Computed values

bare Co(0001), ordered monolayer of the carboxylic acid C12H25NO2 (R-COOH → RCOO* + ½ H2, R = 11-aminoundecyl), 3.81 molecules per nm², 1 per cell by BEEF-vdW on rev-vdW-DF2 geometries (remark: not checked against measurements) → monolayer formation energy per molecule from the uncoated substrate and the vapor (negative values favorable) -1.60 eV, work function of the bare surface 5.14 eV
unmodified aluminum (111), ordered monolayer of the thiol C6H6S (R-SH → RS* + ½ H2, R = phenyl), 4.84 molecules per nm², 2 per cell by BEEF-vdW on rev-vdW-DF2 geometries (remark: not checked against measurements; a thicker slab binds a little more weakly) → monolayer formation energy per molecule from the uncoated substrate and the vapor (negative values favorable) -0.95 eV
unmodified AlN (10-10) surface, ordered monolayer of the thiol C10H5F17S (R-SH → RS* + H*, R = 1H,1H,2H,2H-perfluorodecyl, H* on a surface anion), 2.59 molecules per nm², 2 per cell by r2SCAN+rVV10 on rev-vdW-DF2 geometries (remark: not checked against measurements; a packing with broken molecules is lower, so the layer may not last) → monolayer formation energy per molecule from the uncoated substrate and the vapor (negative values favorable) -3.98 eV
unmodified gold (111), ordered monolayer of the phosphonic acid C6H2F5O3P (R-PO(OH)2 → RPO3H* + ½ H2, R = pentafluorophenyl), 3.43 molecules per nm², 2 per cell by r2SCAN+rVV10 on rev-vdW-DF2 geometries (remark: not checked against measurements; without the herringbone reconstruction) → monolayer formation energy per molecule from the uncoated substrate and the vapor (negative values favorable) -0.96 eV, work function of the bare surface 5.28 eV
bare GaN(10-10), ordered monolayer of the phosphonic acid C12H27O3P (R-PO(OH)2 → RPO3H* + H*, R = dodecyl, H* on a surface anion), 4.06 molecules per nm², 2 per cell by r2SCAN+rVV10 on rev-vdW-DF2 geometries (remark: not checked against measurements; protons moved, so the layer isn't quite the equation's product) → monolayer formation energy per molecule from the uncoated substrate and the vapor (negative values favorable) -5.53 eV
H-covered diamond(111) with one H per top C site, ordered monolayer of the alkene C10H20 (C-H* + R-CH=CH2 → C-CH2CH2R*, R = octyl), 4.56 molecules per nm², 1 per cell by rev-vdW-DF2 (remark: not checked against measurements) → monolayer formation energy per molecule from the uncoated substrate and the vapor (negative values favorable) -0.97 eV, monolayer formation energy per unit area from the uncoated surface and the gas (negative if favourable) -4.4 eV/nm²
bare rutile TiO2(110), ordered monolayer of the alcohol C18H38O (R-OH → RO* + H*, R = octadecyl, H* on a surface anion), 3.49 molecules per nm², 2 per cell by r2SCAN+rVV10 on rev-vdW-DF2 geometries (remark: not checked against measurements; sensitive to the slab's thickness; protons moved, so the layer isn't quite the equation's product) → monolayer formation energy per molecule from the uncoated substrate and the vapor (negative values favorable) -2.79 eV
unmodified RuAl (110) surface, ordered monolayer of the phosphonic acid C12H27O3P (R-PO(OH)2 → RPO3H* + ½ H2, R = dodecyl), 3.19 molecules per nm², 2 per cell by r2SCAN+rVV10 on rev-vdW-DF2 geometries (remark: not checked against measurements; r2SCAN+rVV10's magnetism here may be an artefact) → monolayer formation energy per molecule from the uncoated substrate and the vapor (negative values favorable) -3.00 eV, work function of the bare surface 4.82 eV
unmodified tantalum (110), ordered monolayer of the carboxylic acid C7HF5O2 (R-COOH → RCOO* + ½ H2, R = pentafluorophenyl), 3.72 molecules per nm², 2 per cell by optB88-vdW on rev-vdW-DF2 geometries (remark: not checked against measurements; a carboxylate has bent over, and binds through its carbon too) → monolayer formation energy per molecule from the uncoated substrate and the vapor (negative values favorable) -4.01 eV
clean monoclinic ZrO₂(001), ordered monolayer of the sulfonic acid C8H18O3S (R-SO3H → RSO3* + H*, R = octyl, H* on a surface anion), 3.73 molecules per nm², 1 per cell by BEEF-vdW on rev-vdW-DF2 geometries (remark: not checked against measurements; the surface may rebuild to a lower form) → monolayer formation energy per molecule from the uncoated substrate and the vapor (negative values favorable) -2.55 eV
unmodified TiN (100) surface, ordered monolayer of the phosphonic acid C18H39O3P (R-PO(OH)2 → RPO3H* + ½ H2, R = octadecyl), 3.74 molecules per nm², 1 per cell by optB88-vdW on rev-vdW-DF2 geometries (remark: not checked against measurements) → monolayer formation energy per molecule from the uncoated substrate and the vapor (negative values favorable) -5.27 eV
unpassivated (10-10) face of wurtzite ZnO, ordered monolayer of the carboxylic acid C13H10O2 (R-COOH → RCOO* + H*, R = biphenyl-4-yl, H* on a surface anion), 3.98 molecules per nm², 2 per cell by BEEF-vdW on rev-vdW-DF2 geometries (remark: not checked against measurements) → monolayer formation energy per molecule from the uncoated substrate and the vapor (negative values favorable) -2.31 eV
unmodified platinum (111), ordered monolayer of the phosphonic acid C12H11O3P (R-PO(OH)2 → RPO3H* + ½ H2, R = biphenyl-4-yl), 3.75 molecules per nm², 1 per cell by rev-vdW-DF2 (remark: not checked against measurements) → monolayer formation energy per molecule from the uncoated substrate and the vapor (negative values favorable) -1.48 eV, monolayer formation energy per unit area from the uncoated surface and the gas (negative if favourable) -5.5 eV/nm², work function of the bare surface 5.99 eV
bare WC(0001), ending in W, ordered monolayer of the carboxylic acid C19H38O2 (R-COOH → RCOO* + ½ H2, R = octadecyl), 4.55 molecules per nm², 1 per cell by r2SCAN+rVV10 on rev-vdW-DF2 geometries (remark: not checked against measurements; a carboxylate has bent over, and binds through its carbon too) → monolayer formation energy per molecule from the uncoated substrate and the vapor (negative values favorable) -3.54 eV
unmodified RuO₂ (110) surface, ordered monolayer of C6H6O (R-OH → RO* + H*, R = phenyl, H* on a surface anion), 2.55 molecules per nm², 1 per cell by BEEF-vdW on rev-vdW-DF2 geometries (remark: not checked against measurements; r2SCAN+rVV10's magnetism here may be an artefact; without spin, though the layer may be magnetic) → monolayer formation energy per molecule from the uncoated substrate and the vapor (negative values favorable) -1.76 eV
bare MgO(100), ordered monolayer of the sulfonic acid C6H6O3S (R-SO3H → RSO3* + H*, R = phenyl, H* on a surface anion), 3.79 molecules per nm², 2 per cell by BEEF-vdW on rev-vdW-DF2 geometries (remark: not checked against measurements) → monolayer formation energy per molecule from the uncoated substrate and the vapor (negative values favorable) -2.11 eV
bare tetragonal W₂N(001), of the β-Mo₂N type, ordered monolayer of the thiol C10H5F17S (R-SH → RS* + ½ H2, R = 1H,1H,2H,2H-perfluorodecyl), 2.18 molecules per nm², 2 per cell by BEEF-vdW on rev-vdW-DF2 geometries (remark: not checked against measurements; the uncoated surface has a lower, rebuilt form) → monolayer formation energy per molecule from the uncoated substrate and the vapor (negative values favorable) -2.63 eV
unmodified niobium (110), ordered monolayer of the phosphonic acid C8H19O3P (R-PO(OH)2 → RPO3H* + ½ H2, R = octyl), 3.72 molecules per nm², 2 per cell by r2SCAN+rVV10 on rev-vdW-DF2 geometries (remark: not checked against measurements) → monolayer formation energy per molecule from the uncoated substrate and the vapor (negative values favorable) -3.95 eV, work function of the bare surface 4.68 eV
bare rutile GeO₂(110), ordered monolayer of the sulfonic acid C18H38O3S (R-SO3H → RSO3* + H*, R = octadecyl, H* on a surface anion), 4.2 molecules per nm², 3 per cell by optB88-vdW on rev-vdW-DF2 geometries (remark: not checked against measurements; sensitive to the slab's thickness; not every molecule is bonded to the surface; protons moved, so the layer isn't quite the equation's product) → monolayer formation energy per molecule from the uncoated substrate and the vapor (negative values favorable) -4.00 eV
fully OH-capped 4H-SiC(0001) surface, one OH per topmost Si, ordered monolayer of the silanetriol C11H27NO3Si (O-H* + R-Si(OH)3 → O-Si(OH)2R* + H2O, R = 11-aminoundecyl), 4.88 molecules per nm², 2 per cell by optB88-vdW on rev-vdW-DF2 geometries (remark: not checked against measurements; on the hexagonally stacked one of this polytype's two terraces; the silanes aren't cross-linked) → monolayer formation energy per molecule from the uncoated substrate and the vapor (negative values favorable) -1.29 eV
unmodified iridium (111), ordered monolayer of the phosphonic acid C12H24F3O3P (R-PO(OH)2 → RPO3H* + ½ H2, R = 12,12,12-trifluorododecyl), 4.49 molecules per nm², 2 per cell by rev-vdW-DF2 (remark: not checked against measurements; a thicker slab probably binds a little more strongly) → monolayer formation energy per molecule from the uncoated substrate and the vapor (negative values favorable) -2.24 eV, monolayer formation energy per unit area from the uncoated surface and the gas (negative if favourable) -10.0 eV/nm²
bare tetragonal SrTiO3(001), SrO-ended, ordered monolayer of C6H6O (R-OH → RO* + H*, R = phenyl, H* on a surface anion), 3.3 molecules per nm², 1 per cell by r2SCAN+rVV10 on rev-vdW-DF2 geometries (remark: not checked against measurements) → monolayer formation energy per molecule from the uncoated substrate and the vapor (negative values favorable) -2.02 eV
bare Pd(111), ordered monolayer of the phosphonic acid C10H6F17O3P (R-PO(OH)2 → RPO3H* + ½ H2, R = 1H,1H,2H,2H-perfluorodecyl), 2.54 molecules per nm², 1 per cell by optB88-vdW on rev-vdW-DF2 geometries (remark: not checked against measurements; r2SCAN+rVV10's magnetism here may be an artefact; without spin, though the layer may be magnetic) → monolayer formation energy per molecule from the uncoated substrate and the vapor (negative values favorable) -2.08 eV
bare CoSi2(111), ending in a Si-Co-Si trilayer, ordered monolayer of the amine C10H6F17N (R-NH2 → RNH2*, R = 1H,1H,2H,2H-perfluorodecyl), 3.28 molecules per nm², 2 per cell by rev-vdW-DF2 (remark: not checked against measurements) → monolayer formation energy per molecule from the uncoated substrate and the vapor (negative values favorable) -1.43 eV, monolayer formation energy per unit area from the uncoated surface and the gas (negative if favourable) -4.7 eV/nm², work function of the bare surface 5.32 eV